Calculations on the reaction SiI3N(C(CH3)(NCH(CH3)2))(CH(CH3)2)* → iPr-amd* + SiI3* on Ni/Si-terminated NiSi(010) (axes b < a < c) (iPr-amd: N,N'-diisopropylacetamidinate) with r2SCAN+rVV10//rev-vdW-DF2 (remark: not checked against measurements; the surface itself rearranges; a lower, chelated state may have been missed; an adsorbate has partly split) yield a ΔE of reaction with adsorbates at infinite separation of -3.07 eV.
With HSE06 on r2SCAN geometries, we obtain for an O atom (bonded to 2 Ga and 1 Zn; 3.13 Å from the defect) at an O vacancy holding one H (charge -1; as H on metal; the missing O was bonded to 2 Ga and 2 Zn; nearest metals Zn at 1.8 Å, Zn at 2.2 Å, Ga at 2.7 Å, Ga at 3.1 Å and Ga at 3.4 Å) in In-Ga-Zn oxide (amorphous, 1:3:6 metal atomic ratio) (remark: such values missed their lab check; a learned potential made the glass; it may ionize in a larger cell; metals trap two of the electrons, and in HSE06 such forms are almost never as stable as charge +1) a ¹⁷O quadrupole coupling constant (C_Q) of 5.14 MHz.